Computed values

| crystal | space group | system | theory | result |
|---|---|---|---|---|
| monoclinic HfO2 | P21/c | Nb on Hf's site next to interstitial H, charge +1, spin 1/2, about C1 symmetry, nucleus: Hf with 7 O at 2.04 to 2.24 Å, 3.52 Å from the atom with the most spin | hybrid DFT (HSE06) | net spin within the atom's Voronoi cell 0.003 electrons; d contribution to the site's PAW-sphere spin magnetisation 0.002 electrons |
| 4H-SiC | - | Ti(Si)-F(C) associate, 4H polytype, charge 0, spin 1/2, on the hexagonal site of Si and the quasi-cubic site of C, about Cs symmetry, nucleus: Si with 4 C at 1.87 to 1.90 Å, 3.25 Å from the atom with the most spin, mean of 2 alike | hybrid DFT (HSE06) | net spin within the atom's Voronoi cell 0.002 electrons; Ns↑ − Ns↓ in the atom's PAW sphere 0.001 electrons; PAW-sphere p spin population of the atom 0.001 electrons |